Simulation summary

PBEsol predicts that tetragonal Mg14CuCoO16 (P4/mmm, #123) (-4.5% (001) biaxial strain, out-of-plane dimension fixed) has a ⟨d_NN⟩ of 2.005 angstrom, a smallest first-neighbour distance of cobalt of 2.015 angstrom and a maximum first-shell bond length around cobalt of 2.089 angstrom.
PBEsol gives CaZnO2 (P-4m2) (+1.5% biaxial strain in the (001) plane, other dimensions held) a ⟨d_NN⟩ of 2.087 angstrom, a smallest first-neighbour distance of oxygen of 2.025 angstrom and a maximum first-shell bond length around oxygen of 2.270 angstrom.